Calculated properties

When a surface Hf atom (bonded to 6 O, and to N of the adsorbate; 1.3 Å below the adsorbate-free surface's top heavy atom; one of 2 alike) beside reacted benzotriazole (split into C6H4N3 (on Hf) and H (on O)) on bare, unpassivated (-111) surface of the monoclinic polymorph of HfO<sub>2</sub> (coverage 0.76 per nm²) is calculated with HSE06 ΔSCF on r²SCAN+rVV10 geometries (remark: its lab check passed, but had no case like this; other products may be lower; less sure for a transition metal in a compound), the Hf 4f7/2 CLS relative to the substrate component is -0.05 eV.
We ran r²SCAN with a full core hole on an O atom (neighbours Ga at 1.83 Å (which has 4 O), Ga at 1.94 Å (5 O), Ga at 2.09 Å (5 O); 1.63 Å from the defect) at an O vacancy (charge +2; the missing O was bonded to 3 Ga; nearest metals Ga at 1.9 Å, Ga at 1.9 Å, Ga at 2.0 Å, Ga at 3.1 Å and Ga at 3.2 Å) in amorphous Ga<sub>2</sub>O<sub>3</sub> (remark: such values missed their lab check; a learned potential made the glass) and found that its E<sub>onset</sub>(with defect) − E<sub>onset</sub>(without defect) for the same atom's O K-edge absorption is -0.06 eV and its O K-edge absorption centroid shift relative to the same atom without the defect is -0.13 eV.
When a copper-on-aluminum substitution (CuAl) in AlSb is calculated with DFT-HSE06 (remark: this method missed its lab check on levels), the emission FWHM at 300 K for electron capture in charge state -1 is 0.20 eV.
We ran r²SCAN with HSE06 band edges on an arsenic-on-oxygen substitution (AsO) in zircon-type HfSiO<sub>4</sub> (in the growth that favours it most, with chemical potentials relative to the elements of 0 eV for As and -4.47 eV for O) (remark: not converged with the cell's size; an unsure finite-size correction; not checked against measurements) and found that its E<sub>form</sub> at the VBM (q = +7) is -7.35 eV.
When the gas-phase ligand exchange SiHCl(CH3)2 + Al(CH3)3 → SiH(CH3)3 + Al(CH3)2Cl is calculated with PBE0-D3(BJ)//ωB97X-D3(BJ) (remark: not checked against measurements), the activation enthalpy ΔH‡ at 298 K for the singlet pathway from isolated reactants is 69.4 kJ mol⁻¹.
We ran harmonic transition-state theory on optB88-vdW//rev-vdW-DF2 on the elementary step TaI<sub>5</sub>* → TaI<sub>4</sub>* + I* on TaSi<sub>2</sub>(10-12) (Si termination) with CH<sub>3</sub> pre-adsorbed at 6.5 per nm² (1.53 nm² cell) (remark: the same calculation in rev-vdW-DF2 missed its lab check on clean surfaces' barriers; the surface itself rearranges; any barrier to entering the layer is left out; may be too fast, as any rise to the separated fragments isn't counted) and found that its log10 of the reactive sticking probability at 300 °C, assuming no blocking by the layer is 0.0.
We ran r²SCAN ΔSCF on r²SCAN+rVV10 geometries on an N atom (in C6H14N; bonded to 2 C, and to Ge of the surface) of the adsorbed product of the step SiH3(NiPr2) → SiH3* + NiPr2* on bare Ge(100) slab with p(2×2) dimer buckling (coverage 0.78 per nm²) (remark: not checked against measurements; the product may have lower forms) and found that its N 1s BE shift from the gas-phase SiH<sub>3</sub>(NiPr<sub>2</sub>) value for N with bonds to 2 C and Si is -1.31 eV, its ground-state (initial-state) contribution to the N 1s CLS relative to N bonded to 2 C and Si in gas-phase SiH<sub>3</sub>(NiPr<sub>2</sub>) is 0.95 eV and its ΔE<sub>FS</sub> for N 1s relative to N bonded to 2 C and Si in gaseous SiH<sub>3</sub>(NiPr<sub>2</sub>) is -2.26 eV.
We ran CCSD(T)//ωB97X-D3(BJ) on the gas-phase ion-pair formation e⁻ + AsMe2(OtBu) → AsMe2⁻ + OtBu⁺ (rearranged) + e⁻ (remark: not checked against measurements) and found that its thermochemical threshold at 0 K is 8.46 eV.
We ran DFT-HSE06 on the vacancy–nitrogen complex (VLa–NO) in A-type La<sub>2</sub>O<sub>3</sub> (charge -3, spin 1/2, on the O site with 6 La at a mean 2.73 Å, about C1 symmetry, nucleus: La with 6 O at 2.37 to 2.78 Å and 1 N at 2.42 Å, 2.42 Å from the atom with the most spin) (remark: the isotropic part lacks core polarization) and found that its isotropic hyperfine constant a<sub>iso</sub> of ¹³⁹La is 269 MHz and its b(¹³⁹La) (A∥ = a<sub>iso</sub> + 2b) is 65.8 MHz.
When Hf(NH)Br* + H* → Hf(NH)* + HBr* on HfN(100) (Hf/N termination) is calculated with harmonic transition-state theory on r²SCAN+rVV10//rev-vdW-DF2 (remark: the same calculation in rev-vdW-DF2 missed its lab check on barriers; freeing the products takes more than this barrier; probably too high; only an estimate, as no saddle converged; a reactant or product has no intact minimum), the log10(k<sub>f</sub>/s⁻¹) at 200 °C, per site at unit coverages is -28.7, the log10(k<sub>f</sub>/s⁻¹) at 300 °C, per site at unit coverages is -21.1 and the log10(k<sub>f</sub>/s⁻¹) at 400 °C, per site at unit coverages is -15.7.
When the reaction O-H* + O-Ta(NtBu)(NEt2)2* → (O)2Ta(NtBu)(NEt2)* + HNEt2 (later ligand exchange; following O-H* + Ta(NtBu)(NEt2)3 → O-Ta(NtBu)(NEt2)2* + HNEt2; the grafted Ta is bonded to one O and two OH of the surface) on hydroxylated α-Al<sub>2</sub>O<sub>3</sub>(0001) with 15.3 bridging OH per nm² (1.37 nm² cell) is calculated with RPBE//r²SCAN+rVV10 (remark: r2SCAN+rVV10 missed its lab check on barriers), the energy barrier from the path's initial state is 0.13 eV and the reverse activation energy relative to the adsorbed products is 0.05 eV.
When a zinc-on-silicon substitution (ZnSi) in 4H-SiC (on the hexagonal site of Si, net spin 2 μB at charge 0 and 1 μB at charge -1, in a metastable form at charge 0 and -1) is calculated with DFT-r2SCAN (remark: the spin is unsure), the configuration-coordinate difference ΔQ between the q = 0 and q = -1 equilibrium geometries is 0.75 amu^½ Å and the largest atomic displacement between the 0 and -1 charge states is 0.06 Å.
We ran r²SCAN+rVV10 on rev-vdW-DF2 geometries on an ordered monolayer of the alkyne C12H5F17 (R-C≡CH → RCC* + ½ H2, R = 1H,1H,2H,2H-perfluorodecyl) on adsorbate-free Ta(110) surface (2.61 molecules per nm², 1 per cell) (remark: not checked against measurements) and found that its per-molecule reaction energy ΔE<sub>r</sub> (from the uncoated surface and gaseous reactant, ΔE<sub>r</sub> < 0 favorable) is -5.18 eV and its bare-substrate work function is 5.02 eV.
We ran detailed balance with unit sticking on r²SCAN+rVV10//rev-vdW-DF2 on SiH3OC(CH3)(CHC(CH3)(O)) adsorbed on Ni/Si-terminated NiSi(010) (axes b < a < c) (remark: the same calculation in rev-vdW-DF2 missed its lab check on binding energies; a lower, chelated state may have been missed) and found that its log10(k<sub>des</sub>/s⁻¹) at 200 °C is -18.7, its log10(k<sub>des</sub>/s⁻¹) at 300 °C is -11.6 and its log10(k<sub>des</sub>/s⁻¹) at 400 °C is -6.7.
We ran DFT-HSE06 on Hf on Y's site next to interstitial H in cubic Y2O3 (Ia-3) (charge -1, spin 1/2, on the Y site with 6 O at a mean 2.28 Å, about C1 symmetry, nucleus: Y with 6 O at 2.25 to 2.38 Å, 3.8 Å from the atom with the most spin) (remark: hardly checked against measurements for such a metal; the orbital term is left out, and may be large; the isotropic part lacks core polarization) and found that its ⁸⁹Y Fermi contact coupling a<sub>iso</sub> is -31.9 MHz and its anisotropic ⁸⁹Y hyperfine parameter b (A∥ = a + 2b) is -3.36 MHz.
When NH<sub>3</sub>-assisted aqueous hydrolysis of the Si-O bond of Si(OH)<sub>3</sub>-OGe(OH)<sub>3</sub> (a cluster model of SiGe's oxide) (3 further explicit waters, etchant at 1 mol/L, associative path) is calculated with ωB97M-V/SMD//B3LYP-D4 (remark: this method missed its lab check; the change with temperature is unreliable), the ΔG‡(80 °C, largest rise from reactants or any earlier minimum) is 66.6 kJ mol⁻¹ and the decadic logarithm of the Eyring–Polanyi rate per bond in s⁻¹ at 80 °C with etchant at 1 mol dm⁻³ is 3.0.
When the second transition state in the aqueous cleavage of the Si-O bond of Si(CH3)(OH)2-OSiH3 (a cluster model of a low-k organosilicate) by water (helped by acetic acid) (3 further explicit waters, etchant at 1 mol/L, associative path; at this point: Si-O breaks and 2 H transfers) is calculated with B3LYP-D4/C-PCM, the Si(central)–O(leaving) bond length is 1.937 Å and the abs(ν<sub>imag</sub>) is 391 1/cm.
When CoCp(CO)2 adsorbed on Si-terminated CoSi2(111) precovered with 3.4 (Cp) per nm² (1.49 nm² cell) is calculated with r²SCAN+rVV10//rev-vdW-DF2 (remark: the same calculation in rev-vdW-DF2 missed its lab check on clean surfaces; the search may have missed a lower arrangement of the layer; it binds differently on the clean surface), the change in E<sub>ads</sub> with respect to the pristine surface (positive = less strongly bound) is 0.86 eV.
We ran PBE0-D3(BJ)/SMD//B3LYP-D4 on the Si(OH)<sub>3</sub>-NHSiH<sub>3</sub> + H<sub>3</sub>PO<sub>4</sub> reaction in water (Si–N bond breaking, silicon nitride cluster model) (no further explicit waters, etchant at 1 mol/L, associative path) (remark: this method missed its lab check; ωB97M-V's Si-N barriers are far below those from measured etch rates) and found that its ΔG‡(25 °C, largest rise from reactants or any earlier minimum) is 26.3 kJ mol⁻¹ and its decadic logarithm of the Eyring–Polanyi rate per bond in s⁻¹ at 25 °C with etchant at 1 mol dm⁻³ is 8.2.
We ran RPBE//rev-vdW-DF2 on AlH<sub>3</sub>(N(CH<sub>3</sub>)<sub>3</sub>)(a) → AlH<sub>2</sub>(N(CH<sub>3</sub>)<sub>3</sub>)(a) + H(a) over Mo (110) at an I precoverage of 5.3 per nm² (1.12 nm² cell) and found that its apparent activation barrier, referenced to the gas-phase reactant is -0.70 eV and its E<sub>TS</sub>(covered) − E<sub>TS</sub>(clean), both relative to the gas phase is 1.81 eV.
When the gas-phase dissociation LaH(NEtMe)2 → La(NEtMe)2 + H is calculated with B2GP-PLYP-D3(BJ)//ωB97X-D3(BJ) (remark: not checked against measurements), the BDE(0 K) is 2.83 eV.
When Ir(cyclo[CCH<sub>2</sub>CH<sub>2</sub>CHCHCH<sub>2</sub>CH<sub>2</sub>CH])(a) → Ir(a) + cyclo[CCH<sub>2</sub>CH<sub>2</sub>CHCHCH<sub>2</sub>CH<sub>2</sub>CH](a) on the Ir(211) facet precovered by O at 3.7 per nm² (1.09 nm² cell) is calculated with harmonic transition-state theory on rev-vdW-DF2 (remark: this method missed its lab check on clean surfaces' barriers; no saddle, and the path may rise further), the 200 °C forward rate constant, log10(k/s⁻¹) is -14.0, the 300 °C forward rate constant, log10(k/s⁻¹) is -9.3, the 400 °C forward rate constant, log10(k/s⁻¹) is -6.1 and the log10(k<sub>rev</sub>/s⁻¹) at 300 °C, per site at unit coverages is -0.3.
When the zirconium–magnesium complex (ZrAl–MgAl) in AlN (charge +1, spin 1/2, about Cs symmetry, nucleus: Al with 4 N at 1.87 to 1.91 Å, 1.91 Å from the atom with the most spin) is calculated with PBEsol on HSE06 geometries (remark: the isotropic part lacks core polarization), the ²⁷Al isotropic hyperfine coupling constant is -15.8 MHz and the ²⁷Al dipolar hyperfine coupling b (A<sub>∥</sub> = a<sub>iso</sub> + 2b) is 0.58 MHz.
We ran DFT-HSE06 on N on O's site near the interface of Al2O3 on Al0.25Ga0.75N(0001) (2.8 Å into the amorphous Al2O3 from interface 1, the Ga face, (0001), of Al0.25Ga0.75N against Al2O3, at a site bonded to 4 Al, Fermi level at the VBM of Al0.25Ga0.75N, against N2 molecules and O2 molecules) (remark: one site in one model; not checked against measurements) and found that its defect formation energy in charge state +3 is 2.00 eV, its defect formation energy in charge state +2 is 2.64 eV, its defect formation energy in charge state 0 is 5.67 eV and its defect formation energy in charge state -1 is 6.55 eV.
We ran r²SCAN+rVV10 on the band of the rock of NH2 bonded to Si (mixed with the antisymmetric Si-N stretch of NH bonded to two Si; 2 modes per cell) at the reacting site before the step N-H* + SiH3(NiPr2) → N-SiH3* + HNiPr2 on β-Si<sub>3</sub>N<sub>4</sub>(0001) with 6.0 NH<sub>2</sub>/nm² and 6.0 NH/nm² (1.5 nm² cell) (remark: not checked against measurements; less sure, as it couples to atoms that were held) and found that its infrared intensity per cell for polarization perpendicular to the surface is 5.6 km/mol.
We ran DFT (LDA) on ZrO<sub>2</sub> with the antipolar Pbca structure (clamped to the polar phase's (101) plane at -3% biaxial strain, in its own lowest orientation) (remark: not checked against measurements) and found that its energy relative to the polar orthorhombic Pca2_1 film is -27.2 meV per formula unit.
When the reaction O(surface) + 2 HF(g) → 2 F(surface) + H2O(g) on (0001) surface of α-quartz SiO<sub>2</sub> at 9.7 F nm⁻², after substitution of 2.8 O nm⁻² by 2 F apiece (1.44 nm² cell) is calculated with RPBE//r²SCAN+rVV10 (remark: not checked against measurements), the cumulative average reaction energy up to this coverage, starting from zero is -0.67 eV and the avg. reaction energy, initial coverage 2.1 nm⁻², final coverage as stated is -0.73 eV.
We ran r²SCAN with a full core hole on an O atom (neighbours Zn at 1.95 Å (which has 4 O), Zn at 2.04 Å (4 O), In at 2.13 Å (6 O), In at 2.32 Å (6 O)) in In-Ga-Zn oxide (amorphous, 4:2:3 metal atomic ratio) (defect-free, quenched sample 5, 1 eV broadening, energy scale calibrated to ZnO's measured peak) (remark: not checked against measurements; a learned potential made the glass) and found that its absolute height of the 1st of 2 peaks in the oxygen K-edge absorption spectrum is 1.13 Mb and its O K-edge XANES peak height (absolute cross section, 2nd of 2 peaks) is 0.61 Mb.
We ran DFT-HSE06 on As on Se's site in free-standing monolayer 1T-SnSe2 and found that its lowest-energy charge state for a mid-gap Fermi level is 1 e, its largest stable q (signed) is 1 e and its lowest stable charge state is -1 e.
We ran ωB97M-V//ωB97X-D3(BJ) on H<sub>2</sub>O⁺ formation by elimination of neutral Cr(CO)<sub>5</sub> from gas-phase Cr(CO)<sub>5</sub>(OH<sub>2</sub>)⁺ (remark: not checked against measurements; far from the other functionals; the double hybrid and the other functionals disagree) and found that its ΔE<sub>diss</sub>(0 K) is 6.40 eV.
When Ir in place of one Ru atom 0.8 Å below the stepped Ru(10-15) surface is calculated with r²SCAN+rVV10 on rescaled rev-vdW-DF2 geometries (remark: the same calculation in rev-vdW-DF2 missed its lab check on pure metals), the energy to replace one ruthenium atom with iridium using the elemental solids as reservoirs is -0.33 eV and the segregation energy E<sub>seg</sub> with respect to the same type of site at a depth of 3.9 Å (negative if this site is favoured) is -0.10 eV.
When a free-standing 1.1 nm thick (100) film of CuAl2 (I4/mcm) (11 atomic layers, both faces Al-terminated and cut 1.09 Å above the next Al layer, with 3.5 Cl atoms/nm² adsorbed in an ordered layer on the top face, 300 K, current along [010]) is calculated with PBEsol on rescaled r²SCAN geometries (remark: not checked against measurements; partly reconstructed from the ideal cut), the ballistic conductance divided by width (G<sub>b</sub>/W) is 10.2 G₀/nm, the conductance per unit cross-section in the ballistic limit is 0.716 ×10¹⁵ S/m², the per-area ballistic conductance ratio (G/A)/(G/A)_bulk is 0.750, the conductivity relative to bulk at the same constant relaxation time is 0.586 and the ballistic conductance normalised by that of the bare film for the same transport direction is 0.801.